Simulation summary

monoclinic K$_{2}$UNp$_{2}$Se$_{6}$ (space group No. 12) by r²SCAN+rVV10 -> effective electron mass in the a direction 0.69 m_0, m$_{e}$* along b 1.8 m_0
NaPdO(AsO4) (space group C2/c) by r2SCAN meta-GGA -> (ρλ)_max (worst transport axis) 109 ×10⁻¹⁶ Ω m², degree of spin polarization of the current 75 %
RbAuSe (space group Pmma) by r²SCAN+rVV10 -> effective electron mass in the a direction 0.15 m_0, m$_{e}$* along b 0.80 m_0, electron mass parallel to the c-axis 1.2 m_0
tetragonal MoFeNi$_{2}$ (space group No. 139) by r2SCAN meta-GGA -> intraband plasma frequency 4.08 eV, Fermi velocity v$_{F}$ (rms) 3.34 ×10⁵ m/s, ρλ 10.9 ×10⁻¹⁶ Ω m², lowest Drude plasma frequency 3.98 eV, ħω_p (max) 4.13 eV, product of bulk resistivity and mean free path (ρ$_{0λ}$) along the optimal axis 10.6 ×10⁻¹⁶ Ω m²
orthorhombic Ca$_{2}$ZnBiSb (space group No. 59) by r²SCAN+rVV10 shifted to the HSE06 gap -> n(0) 3.72, electronic contribution to the dielectric constant 13.8, real part of the complex refractive index at 589 nm 5.09, long-wavelength Δn 0.530, Δn at 589 nm 1.010, direct absorption onset at α = 1 μm⁻¹ 0.82 eV
orthorhombic Ti$_{6}$RhZn$_{5}$ (space group No. 71) by r2SCAN meta-GGA -> fractional change in magnetic moment per fractional change in volume 5.52, bulk modulus (K) 125 GPa
monoclinic Sr$_{2}$Zn$_{2}$P$_{3}$ (space group No. 12) by r2SCAN meta-GGA -> elastic stiffness C44 49.1 GPa, elastic stiffness C55 43.6 GPa, elastic stiffness C66 35.8 GPa, elastic stiffness C15 -6.3 GPa, elastic stiffness C25 3.2 GPa, elastic stiffness C35 -5.0 GPa
triclinic IrPtGe$_{6}$S$_{2}$ (space group No. 2) by r2SCAN meta-GGA -> Ir 5d orbital occupancy per atom 8.1, mean energy of the filled iridium 5d states measured from the Fermi level -3.15 eV, Pt 5d orbital occupancy per atom 8.9, mean energy of the filled platinum 5d states measured from the Fermi level -4.04 eV, Ge 4s orbital occupancy per atom 1.6, mean energy of the filled germanium 4s states measured from the Fermi level -8.19 eV